Calculated properties

trigonal W4Se7Te [P3m1], -3.6% (0001) biaxial strain, out-of-plane dimension fixed; PBE+D3(BJ) (remark: without LO-TO splitting); maximum zone-center phonon frequency (no LO-TO splitting): 313 1/cm
MnNi3Al2 [P4/mmm], -0.75% uniaxial strain along [100]; DFT (r2SCAN); net magnetic moment μ: 0.77 μ_B/atom
tetragonal Cu2Cd2N [P4/mmm], at a pressure of 6 GPa; DFT (r2SCAN); cell volume per atom: 14.6 Å³ per atom
1T-SnSSe; rev-vdW-DF2; compression modulus: 33 GPa